With hybrid DFT (HSE06), we obtain for a vacant As site near the interface of Al$_2$O$_3$ with As-terminated In$_{0.5}$Ga$_{0.5}$As(001) (9.7 Å into the In0.5Ga0.5As from interface 1, the upper As-terminated (001) face of In0.5Ga0.5As against Al2O3, at a site bonded to 2 Ga + 2 In) (remark: one site in one model; one charge is only metastable; this method missed its lab check) a thermodynamic charge transition level ε(+3/+1) referenced to the In$_{0.5}$Ga$_{0.5}$As valence band maximum of -0.28 eV, a (+3/+1) charge transition level below the CBM of In$_{0.5}$Ga$_{0.5}$As of 0.80 eV, a trap energy E$_T$ − E$_V$ for the +3/+1 transition, with respect to the a-Al$_2$O$_3$ valence band of 3.78 eV, an E$_C$ − E$_t$ (+3/+1, a-Al$_2$O$_3$) of 1.66 eV, a thermodynamic charge transition level ε(+2/+1) referenced to the In$_{0.5}$Ga$_{0.5}$As valence band maximum of -0.58 eV and a (+2/+1) charge transition level below the CBM of In$_{0.5}$Ga$_{0.5}$As of 1.10 eV.